Computed values

1. hexagonal Ba2Pt7Al12 in P-6: r²SCAN NN Pt–Al separation 2.50 angstrom, NN Ba–Al separation 3.29 angstrom, NN Ba–Pt separation 3.31 angstrom